CrReO6 (space group P4/mmm) (at 5 GPa) was studied in GGA-PBE, where its lattice parameter a equals 3.681 Å, its cell length c equals 7.343 Å, its density equals 5.578 g/cm3, its mean nearest-neighbor separation equals 1.836 Å and its dilatation ΔV/V equals -2.245 %.
Na6Te2O8FCl (space group Fm-3m) was studied in PBE+D4, where its ΔEf equals -1.62 eV/atom.
HfCdCu2O4 (space group C2/m) was studied in MACE-MPA-0 (machine-learned potential), where its bulk modulus equals 101 GPa.
InLiRbCsCl6 (space group F-43m) was studied in GGA-PBEsol, where its volume equals 26.2 Å3/atom.